compound & functional & result \\
\hline
bond scission in adsorbed AlH(N(CH3)3) giving the adsorbates Al(N(CH3)3) and H on NiAl(110) with mixed Al/Ni termination & harmonic transition-state theory on RPBE//rev-vdW-DF2 & 200 °C forward rate constant, log10(k/s⁻¹) 10.3; 300 °C forward rate constant, log10(k/s⁻¹) 10.8; 400 °C forward rate constant, log10(k/s⁻¹) 11.2; log₁₀(k_−1/s⁻¹), reverse step, per site with θ = 1 for each reacting adsorbate, T = 300 °C 10.9 \\
adsorbed Si3H8 + adsorbed Cl → adsorbed SiH3SiH2SiH2 + adsorbed HCl on Si-terminated NiSi2(111) & harmonic transition-state theory on RPBE//rev-vdW-DF2 & log10 k_fwd (s⁻¹ per site, unit coverages) at 200 °C -3.5; log10 k_fwd (s⁻¹ per site, unit coverages) at 300 °C -0.7; log10 k_fwd (s⁻¹ per site, unit coverages) at 400 °C 1.3; log₁₀(k_−1/s⁻¹), reverse step, per site with θ = 1 for each reacting adsorbate, T = 300 °C 3.6 \\